Ca₂H₃PO₆ [P6̄2m, No. 189] | r2SCAN+D3(BJ)-ATM | average electron effective mass 0.58 m_e
TiIr₃O₈ [Cmmm, No. 65], +1% axial strain in the [001] direction | DFT (PBEsol) | average DOS within approximately ±0.4 eV of the Fermi level 0.407 states/eV per atom | energy relative to the unstrained structure 1.152 meV atom⁻¹ | uniaxial stress (tension positive) 3.593 GPa
Sn₄S₅Se₃ [Cm, No. 8], -0.8% axial strain in the [100] direction | DFT (PBEsol) | average electron effective mass 0.36 m_e
Y₂CoGe₂O₈ [P1, No. 1] | PBE+U | E_f -2.78 eV atom⁻¹
Nb₂S₅ [P2/m, No. 10] | DFT-LDA (remark: doubtful: it includes the strain energy of another functional's geometry) | E_f -0.70 eV atom⁻¹
rutile iron(II) fluoride, under +2.25% shear between [110] and [001] | MACE-MPA-0 (machine-learned potential) | energy relative to the unstrained structure 0.568 meV atom⁻¹ | shearing stress (τ) 0.627 GPa
CuAu-type InGaAs₂ | rSCAN (remark: without LO-TO splitting) | top zone-centre optical mode 248 cm^-1
hexagonal cadmium telluride | MACE-MPA-0 (machine-learned potential) | lowest zone-centre optic mode frequency (negative when imaginary) 27.42 cm^-1
TlCuO [Pmmm, No. 47] | DFT (PBE) | Γ-point frequency of the computational cell's topmost phonon branch 712.2 cm^-1
Si₃C [R3m, No. 160], -1% axial strain in the [0001] direction | DFT (PBEsol) (remark: doubtful: the k-mesh, or the interpolation on it, may be too coarse) | cell volume per atom 14.2 A^3/atom
Ta5V5N12 [P321] | DFT (PBE) | total magnetic moment per atom 0.09 μ_B/atom
ScAlO3 [R3c], -0.8% biaxial strain in the (0001) plane | DFT (PBE) | calculated energy gap 4.87 eV